DFT results

Q: What does r²SCAN give for a tetragonal ErSF(100) slab (space group P4/nmm) (3.7 Å film) (remark: not the ground state)?
A: The net spin moment is 1.00 μB/atom.

Q: What does r²SCAN give for Cu-site Li (LiCu) (4-fold site) in orthorhombic Y2Cu2O5 (space group Pnma) (1 in 8) (remark: doubtful)?
A: The net magnetic moment of the simulation cell (spin only) is 1.983 μB and the maximum local spin moment is 0.551 μB.

Task: estimate the HSE06 result for the (11-20) surface of Hf4C2AsSe (space group P-6m2) (6.8 Å film).
Answer: vacuum work function 3.79 eV

Task: estimate the PBEsol result for Sb substituting for Ir (site 2 of 2) in FeIr3 (space group P4/mmm) (1 in 24).
Answer: substitution energy E_sub 0.78 eV

Q: What does r²SCAN give for Al-site Ge (GeAl) in cubic Y3AlN (space group Pm-3m) (1 in 7)?
A: The near-Fermi-level density of states (DOS, window half-width ≈ 0.4 eV) is 0.399 states/eV per atom.

Task: estimate the PBEsol+DMFT result for a (100) film of BaMnCoP2 (about 8 Å thick, with Ni for the outermost Mn).
Answer: highest long-lived on-site d-electron moment in the paramagnetic (PM) phase 0.965 μB, maximum short-time (τ = 0) d-shell moment 2.147 μB and m*/m_band 1.616

Task: estimate the HSE06 result for vanadium-site Zr (Zr_V) in trigonal CV2 (space group P-3m1) (1 in 18) (remark: doubtful: it includes the strain energy of another functional's geometry).
Answer: substitution energy E_sub 1.23 eV

Task: estimate the HSE06 result for the (010) surface of Sn5S6 (space group C2/m) (11.2 Å film).
Answer: electron affinity χ 4.10 eV

Q: What does PBEsol give for Hg2Mg2Zn2SSe5 (space group Cm)?
A: The cell volume per atom is 25.1 Å3/atom.

Q: What does PBEsol give for Sr-site Ba (BaSr) in trigonal SrCaZn2Sn2 (space group P3m1) (1 in 4)?
A: The lattice parameter a is 4.653 Å, the c lattice constant is 7.977 Å, the doped-site bond distance d_avg, averaged over the 14 nearest neighbours is 3.560 Å and the change in cell volume per atom is 2.485 %.

Task: estimate the r²SCAN result for a neutral Si-site vacancy (VSi) in tetragonal LuFe2Si2 (space group I4/mmm) (25-atom cell, from the pure elements) (remark: doubtful).
Answer: E_f 1.84 eV

Q: What does r2SCAN-L give for Ir substituting for Pd in SrPdPO5 (space group C2/c) (1 in 4) (remark: doubtful: a missing or small moment may come from starting with too little spin, or none)?
A: The near-Fermi-level density of states (DOS, window half-width ≈ 0.4 eV) is 0.139 states/eV per atom, the net magnetic moment of the simulation cell (spin only) is 0.000 μB and the maximum local spin moment is 0.000 μB.

Task: estimate the optB88-vdW result for Te-site Be (BeTe) in beta-TeO3 (1 in 8).
Answer: net magnetic moment of the simulation cell (spin only) 4 μB and maximum local spin moment 0.499 μB

Task: estimate the r²SCAN result for neutral S on the Se site (SSe) (site 1 of 2) in orthorhombic Cd4SSe3 (space group Amm2) (32-atom cell, from the pure elements).
Answer: E_f -0.10 eV

Task: estimate the N12 result for the (10-10) surface of TaIrCo (space group P63/mmc) (11.0 Å film).
Answer: surface formation energy 2.80 J/m2

Q: What does PBEsol give for Ni-site Pd (PdNi) (site 1 of 3) in tetragonal Ni3Fe (space group P4/nmm) (4.17% Pd)?
A: The near-Fermi-level density of states (DOS, window half-width ≈ 0.4 eV) is 1.329 states/eV per atom, the spin polarization near the Fermi level is -43.30 %, the net magnetic moment of the simulation cell (spin only) is 33.34 μB and the maximum local spin moment is 2.401 μB.